First-principles data

formula  symmetry  functional  result
cubic Ni7Zn  Fm-3m  HSE06  theoretical energy gap 0.00 eV
ScS2  C2/m  PBEsol  static k value 14.7